Simulation summary

orthorhombic HfS4Sn in Pnc2 by DFT (r2SCAN) -> directional harmonic mean hole mass ⟨1/mh*⟩⁻¹ 0.376 m_0, highest zone-center phonon frequency of the computed cell 380.8 cm-1, E_mix (ref. SnS2 and HfS2, both Pbcn) 10.53 meV atom⁻¹
tetragonal GaNbO6Pb2 in P4/mmm by r2SCAN+rVV10 -> directional harmonic mean hole mass ⟨1/mh*⟩⁻¹ 0.495 m_0
rhombohedral Cd2Hg2MgS5 in R3m by DFT-PBEsol -> directional harmonic mean hole mass ⟨1/mh*⟩⁻¹ 0.181 m_0, Hill-averaged shear modulus GH 16.82 GPa, VRH-averaged elastic modulus E 46.15 GPa, elastic constant C11 89.19 GPa, elastic constant C12 49.35 GPa
rhombohedral Br6Ga2Ra in R3 by rVV10 -> directional harmonic mean hole mass ⟨1/mh*⟩⁻¹ 2.525 m_0, Hill-averaged shear modulus GH 3.19 GPa, VRH-averaged elastic modulus E 8.72 GPa, elastic constant C11 16.01 GPa, elastic constant C12 9.09 GPa
monoclinic BaBr2O2PbZn in Cm by DFT-PBEsol -> directional harmonic mean hole mass ⟨1/mh*⟩⁻¹ 1.480 m_0, Hill-averaged shear modulus GH 18.51 GPa, VRH-averaged elastic modulus E 47.74 GPa, Poisson's ratio (Voigt–Reuss–Hill average) 0.290, longitudinal sound velocity vl (polycrystalline) 3.143 km s⁻¹
SrGeSeO6 in P312 by DFT (r2SCAN) (remark: doubtful) -> directional harmonic mean hole mass ⟨1/mh*⟩⁻¹ 4.798 m_0
monoclinic Br4Cs2InTl in P2/m by DFT-PBEsol (remark: doubtful) -> directional harmonic mean hole mass ⟨1/mh*⟩⁻¹ 1.203 m_0
trigonal Al5As5GaSb in P3m1 by MS2 -> directional harmonic mean hole mass ⟨1/mh*⟩⁻¹ 0.305 m_0
rhombohedral F6HfZn in R-3 by DFT-PBEsol (remark: doubtful) -> directional harmonic mean hole mass ⟨1/mh*⟩⁻¹ 1.231 m_0
tetragonal ordered Sc0.5In0.5N in I41/amd by MVS -> directional harmonic mean hole mass ⟨1/mh*⟩⁻¹ 0.585 m_0
rhombohedral Ge2Hf2NiPt in R3m by DFT (r2SCAN) -> directional harmonic mean hole mass ⟨1/mh*⟩⁻¹ 0.505 m_0
Sn2F3Br in Cmcm by r2SCAN+SOC -> directional harmonic mean hole mass ⟨1/mh*⟩⁻¹ 0.799 m_0